Computed values

HSE06 run on ZrNI (zirconium nitride iodide) (R-3m, rhombohedral) finished: calculated Eg (direct) = 2.72 eV, calculated band gap including spin-orbit coupling = 1.03 eV
r²SCAN run on CaGd4O7 (P-1, triclinic) (remark: the magnetic order is undecided) finished: maximum local moment m_max = 6.86 μ_B, magnetisation μ0M = 0.23 T, energy gain of the FM state over the most stable alternative spin configuration = -4 meV per magnetic atom
r²SCAN run on SrCaSn (Pnma, orthorhombic) finished: m*_DOS,e = 0.38 m0, DOS effective mass md* for holes = 1.00 m0, averaged hole mass from the r2SCAN meta-GGA = 0.54 m0, smallest vertical gap to the next band up among states near the conduction band edge = 0.69 eV, minimum directional electron effective mass = 0.11 m0, m*e along the heaviest axis = 0.80 m0
r²SCAN run on Co3CuGa4 (Pmmm, orthorhombic) finished: maximum local moment m_max = 1.04 μ_B, magnetisation μ0M = 0.32 T, magnitude of the spin polarization at the Fermi level = 20 %, energy gain of the FM state over the most stable alternative spin configuration = 16 meV per magnetic atom
r²SCAN run on DyNb2Ga4 (I4/mmm, tetragonal) (remark: 4f moments left out) finished: net magnetic moment μ = 0.00 μB/atom
HSEsol run on Na2UTiO6 (P2_1/c, monoclinic) finished: E_f = -2.91 eV atom⁻¹
r²SCAN run on HfCu (P4/nmm, tetragonal) finished: E_f = -0.16 eV atom⁻¹
r2SCAN+rVV10 run on KCrZrS4 (P2/m) finished: density = 3.13 g/cm3, energy relative to competing phases = -7 meV atom⁻¹, cohesion energy = 4.81 eV atom⁻¹
r²SCAN run on Ba2AgZn3 (Fmmm, orthorhombic) finished: E_f = -0.23 eV atom⁻¹
RPBE run on Cu2HgGeTe3Se (Cm, monoclinic), (001) facet (remark: relaxed again to a volume 10% larger than its try's) finished: ΔE_H (RPBE) = 0.80 eV
r2SCAN+rVV10 run on CuV2Te4 (Pm, monoclinic), (001) facet finished: γ_surf = 0.52 J m⁻²
r²SCAN run on scheelite-type yttrium orthovanadate, neutral vacant O site finished: change in net magnetic moment per vacancy = 2 μ_B